Calculated properties

bare TiN(100), reaction [C3H7O]* + MoO2Cl2 → Cl* + [C3H7O]MoO2Cl at a full inhibitor layer of isopropanol (bound by iPrOH → C3H7O* + ½ H2; 5.0 per nm²), less one molecule per cell,, 1.78 nm² cell, gas at 10 Pa | transition-state theory on rev-vdW-DF2//r2SCAN+rVV10 (remark: not checked against measurements; in the adsorbed product the ligand only bridges to the surface; with estimated vibrations) | log10 of the reverse rate constant in s⁻¹ (400 °C): 12.7
clean Mo(110) surface, reaction Ru(tmm)(CO)3 → C7H5O3Ru* + H* (by C-H scission; Ru(tmm)(CO)3 = tricarbonyl(trimethylenemethane)ruthenium) at a full inhibitor layer of acetic acid (bound by AcOH → C2H3O* + O* + ½ H2; 3.9 per nm²), less one molecule per cell,, cell footprint 1.54 nm², gas pressure set to 10 Pa | transition-state theory on r2SCAN+rVV10 (remark: not checked against measurements; no path to this product was searched; with estimated vibrations) | log10 of the reverse rate constant in s⁻¹ (250 °C): 1.7
clean W(110) surface, reaction C6H13F3NSi* → C3H4F3* + C3H9NSi* at a full inhibitor layer of (dimethylamino)dimethyl(3,3,3-trifluoropropyl)silane (bound by SiMe2(C2H4CF3)(NMe2) → SiC6H13NF3* + CH3*; 1.3 per nm²), slab cell with a surface area of 1.48 nm² | transition-state theory on rev-vdW-DF2//r2SCAN+rVV10 (remark: r2SCAN+rVV10 missed its lab check on layers' densities and losses; the products may lie far above their lowest places; with estimated vibrations) | log10 of the reverse rate constant in s⁻¹ (250 °C): 7.6
native cobalt oxide, modelled as wurtzite CoO(0001) with 5.7 bridging OH/nm², reaction [C4H9S]* + MoCl5 → Cl* + [C4H9S]MoCl4 at a full inhibitor layer of butanethiol (bound by BuSH + OH* → C4H9S* + H2O; 5.7 per nm²), cell footprint 1.40 nm², gas pressure set to 10 Pa | transition-state theory on r2SCAN+rVV10 (remark: not checked against measurements; from a constrained structure, not a true saddle; in the adsorbed product the ligand only bridges to the surface; its electronic state is in doubt; other bonds change too; the top may be a constrained point on the way into the layer; with estimated vibrations) | log10 of the reverse rate constant in s⁻¹ (400 °C): 7.0
pristine C54-TiSi2(001), reaction C2H5O* + H2 → EtOH + H* at a full inhibitor layer of ethanol (bound by EtOH → C2H5O* + H*; 5.1 per nm²), cell footprint 1.57 nm², gas pressure set to 10 Pa | transition-state theory on optB88-vdW//r2SCAN+rVV10 (remark: r2SCAN+rVV10 missed its lab check on layers' densities and losses; other bonds change too; the reference surface relaxed to a lower form; the slab has a lower form; the surface rearranged as it relaxed) | log10 of the reverse rate constant in s⁻¹ (250 °C): 10.5 | Arrhenius activation energy of desorption of the gaseous product (250 °C): 1.04 eV | log10 of the rate constant of desorption of the gaseous product in s⁻¹ (250 °C): 7.1
clean Ru(0001) surface, reaction [C6H9]* + RuO4 → [C6H9]O2RuO2* at a full inhibitor layer of 1-hexyne (bound by BuCCH → C6H9* + ½ H2; 6.3 per nm²), less one molecule per cell,, cell footprint 1.57 nm², gas pressure set to 10 Pa | transition-state theory on optB88-vdW//r2SCAN+rVV10 (remark: not checked against measurements; from a constrained structure, not a true saddle; the rate leaves out the wait in a deeper state, so may be far too fast; the top may be a constrained point on the way into the layer; with estimated vibrations) | log10 of the reverse rate constant in s⁻¹ (250 °C): -1.8 | log10 of the reaction probability per collision (250 °C): 0.0
a-SiO2 with an OH site density of 4.1 sites/nm², reaction O-H* + Mo(MeCp)(CO)2(NO) → O-Mo(CO)2(NO)* + MeCpH (Mo(MeCp)(CO)2(NO) = dicarbonyl(methylcyclopentadienyl)(nitrosyl)molybdenum) at a full inhibitor layer of (dimethylamino)trimethylsilane (bound by SiMe3(NMe2) + H* → SiC3H9* + C2H7N; 2.8 per nm²), less one molecule per cell,, cell footprint 1.45 nm², gas pressure set to 10 Pa | transition-state theory on optB88-vdW//r2SCAN+rVV10 (remark: not checked against measurements; from a constrained structure, not a true saddle; includes a rearrangement of the surface; one patch of a glass that a learned potential made; the slab has a lower form; with estimated vibrations) | log10 of the reverse rate constant in s⁻¹ (250 °C): 9.2
bare Cu(111), reaction C5H9O2* → C5H9O* + O* at a full inhibitor layer of pivalic acid (bound by tBuCOOH → C5H9O2* + ½ H2; 3.4 per nm²), 1.48 nm² cell | transition-state theory on r2SCAN+rVV10 (remark: this method missed its lab check on layers' densities and losses; other bonds change too; the products may lie far above their lowest places; with estimated vibrations) | log10 of the reverse rate constant in s⁻¹ (250 °C): 10.0
clean Pt(111) surface, reaction MoCl5 → MoCl4* + Cl* at a full inhibitor layer of pyridine (bound by pyridine → C5H4N* + ½ H2; 4.2 per nm²), cell footprint 1.67 nm², gas pressure set to 10 Pa | transition-state theory on rev-vdW-DF2//r2SCAN+rVV10 (remark: not checked against measurements; a product has no bond to the surface, and might desorb; each molecule is taken to wait as the bound ion; with estimated vibrations) | log10 of the reverse rate constant in s⁻¹ (400 °C): 9.5
a-HfO2 with 6.7 F/nm², reaction MoO2Cl2 → MoO2Cl* + Cl* (with one of the surface's O pulled off it and onto the Mo in the product's settled form), cell footprint 1.19 nm², gas pressure set to 10 Pa | transition-state theory on rev-vdW-DF2//r2SCAN+rVV10 (remark: this method missed its lab check on sticking probabilities; one patch of a glass that a learned potential made; the slab has a lower form) | log10 of the reverse rate constant in s⁻¹ (250 °C): 2.5
a-Si3N4 with 4.3 F/nm² and 4.3 NH/nm², reaction N-H* + Ru(EtCp)2 → N-Ru(EtCp)* + EtCpH (Ru(EtCp)2 = bis(ethylcyclopentadienyl)ruthenium), cell footprint 1.16 nm², gas pressure set to 10 Pa | transition-state theory on HSE06-D3(BJ)//r2SCAN+rVV10 (remark: r2SCAN+rVV10 missed its lab check on sticking probabilities; its edge-sharing tetrahedra may be unusually reactive; one patch of a glass that a learned potential made; the slab has a lower form) | log10 of the reverse rate constant in s⁻¹ (250 °C): 5.3
hydroxylated monoclinic ZrO2(-111), with 4.5 bridging OH per nm², carrying the product of O-H* + Ru(dmpd)2 → O-Ru(dmpd)* + Hdmpd, reaction Ru(dmpd)* + H2 → RuH(dmpd)* + H* (with that H on an atom that held the fragment), cell footprint 1.33 nm², gas pressure set to 10 Pa | transition-state theory on ωB97M-V//r2SCAN+rVV10 (remark: not checked against measurements; the precursor's own reaction is doubtful) | log10 of the reverse rate constant in s⁻¹ (250 °C): 5.4
a-Al2O3 with an OH site density of 7.2 sites/nm², reaction O-H* + MoO2(acac)2 → O-MoO2(acac)* + Hacac (MoO2(acac)2 = bis(acetylacetonato)dioxomolybdenum) at a full inhibitor layer of acetic acid (bound by AcOH + OH* → C2H3O2* + H2O; 5.4 per nm²), cell footprint 1.11 nm², gas pressure set to 10 Pa | transition-state theory on optB88-vdW//r2SCAN+rVV10 (remark: not checked against measurements; one patch of a glass that a learned potential made; the inhibitors move aside, over an unknown barrier; the reference layer relaxed to a lower form; the slab has a lower form; with estimated vibrations) | log10 of the reverse rate constant in s⁻¹ (250 °C): 3.3 | log10 of the reaction probability per collision (250 °C): -23.1
silicon (100)-(2×1) surface in which every dimer carries one NH2 group and one hydrogen atom (NH2 always on the same side of the row), reaction N-H* + Hf(MeCp)2Me(OMe) → N-Hf(MeCp)2(OMe)* + CH4 (Hf(MeCp)2Me(OMe) = methoxo(methyl)bis(methylcyclopentadienyl)hafnium), cell footprint 1.18 nm², gas pressure set to 10 Pa | transition-state theory on HSE06-D3(BJ)//r2SCAN+rVV10 (remark: r2SCAN+rVV10 missed its lab check on sticking probabilities) | log10 of the reverse rate constant in s⁻¹ (250 °C): -8.2 | log10 of the reaction probability per collision (250 °C): -10.1
(0001) facet of hexagonal La2O3 bearing 10.0 hydroxyl (OH) groups per square nanometer, reaction Ru(tmm)(CO)3 → RuC7H6O3* (in which the surface's O-H bond parts; Ru(tmm)(CO)3 = tricarbonyl(trimethylenemethane)ruthenium) at a full inhibitor layer of butanethiol (bound by BuSH + OH* → C4H9S* + H2O; 5.8 per nm²), less one molecule per cell,, cell footprint 1.20 nm², gas pressure set to 10 Pa | transition-state theory on r2SCAN+rVV10 (remark: not checked against measurements; a higher saddle may lie on the way; an unconfirmed saddle; other bonds change too; the slab has a lower form; the surface has many forms, and lower ones may exist; with estimated vibrations) | log10 of the reverse rate constant in s⁻¹ (250 °C): 11.2
distorted cubic TaN(100), bare, reaction Hf(NMe2)4 → C8H23HfN4* + H* (by C-H scission, on the surface's metal atoms; Hf(NMe2)4 = tetrakis(dimethylamido)hafnium) at a full inhibitor layer of ethanol (bound by EtOH → C2H5O* + ½ H2; 7.8 per nm²), less one molecule per cell,, cell footprint 1.54 nm², gas pressure set to 10 Pa | transition-state theory on r2SCAN+rVV10 (remark: not checked against measurements; a product has no bond to the surface, and might desorb; its electronic state is in doubt; the ideal slab's distortion is peculiar to this cell; with estimated vibrations) | log10 of the reverse rate constant in s⁻¹ (250 °C): 1.6